{"compound": "t-HfO2:Lu (P42/nmc) with 12.5% Lu on the cation sublattice and 3.12% charge-compensating V_O on the O sublattice", "system": "stress-free, Hf28Lu4O62 SQS supercell, one configuration", "method": "r2SCAN+rVV10", "remark": "not checked against measurements; the tetragonal cell is distorted, and is tetragonal only on average", "isotropic aggregate bulk modulus, (K_V + K_R)/2 [GPa]": 197, "G_H [GPa]": 70}
{"compound": "beta1-ZnNi", "method": "LAK", "remark": "not checked against measurements", "ballistic conductance per unit area across the (001) plane [×10¹⁵ S/m²]": 1.05, "ballistic conductance per unit area across the (100) plane [×10¹⁵ S/m²]": 0.660, "ballistic conductance per unit area across the (110) plane [×10¹⁵ S/m²]": 0.575, "ballistic conductance per unit area across the (101) plane [×10¹⁵ S/m²]": 0.776, "ballistic conductance per unit area across the (111) plane [×10¹⁵ S/m²]": 0.721, "direction-averaged specific Sharvin conductance [×10¹⁵ S/m²]": 0.754}